Conduction electrons in beta-CdC2O4 was studied in r2SCAN + spin-orbit coupling, where its thermoelectric power (TEP) at 300 K with doping of 1e+18 per cubic centimetre equals -745 uV/K, its thermoelectric power (TEP) at 300 K with doping of 1e+19 per cubic centimetre equals -546 uV/K, its thermoelectric power (TEP) at 300 K with doping of 1e+20 per cubic centimetre equals -350 uV/K and its thermoelectric power (TEP) at 300 K with doping of 1e+21 per cubic centimetre equals -164 uV/K.
Conduction electrons in C8H10K2N2Zn (space group C2/c) was studied in r2SCAN + spin-orbit coupling (remark: The electrons are so heavy that they may hop rather than move in bands, which the calculation assumes), where its thermoelectric power (TEP) at 300 K with doping of 1e+18 per cubic centimetre equals -695 uV/K, its thermoelectric power (TEP) at 300 K with doping of 1e+19 per cubic centimetre equals -496 uV/K, its thermoelectric power (TEP) at 300 K with doping of 1e+20 per cubic centimetre equals -298 uV/K and its thermoelectric power (TEP) at 300 K with doping of 1e+21 per cubic centimetre equals -96 uV/K.
Electrons in BaCaMgSbP (space group Cmc21) was studied in HSE06 + spin-orbit coupling, where its thermoelectric power (TEP) at 300 K with doping of 1e+18 per cubic centimetre equals -396 uV/K, its thermoelectric power (TEP) at 300 K with doping of 1e+19 per cubic centimetre equals -206 uV/K, its thermoelectric power (TEP) at 300 K with doping of 1e+20 per cubic centimetre equals -66 uV/K and its thermoelectric power (TEP) at 300 K with doping of 1e+21 per cubic centimetre equals -18 uV/K.
P-type conduction in HfS2 (space group R-3m) was studied in HSE06 + spin-orbit coupling, where its thermoelectric power (TEP) at 300 K with doping of 1e+18 per cubic centimetre equals 607 uV/K, its thermoelectric power (TEP) at 300 K with doping of 1e+19 per cubic centimetre equals 409 uV/K, its thermoelectric power (TEP) at 300 K with doping of 1e+20 per cubic centimetre equals 214 uV/K and its thermoelectric power (TEP) at 300 K with doping of 1e+21 per cubic centimetre equals 53 uV/K.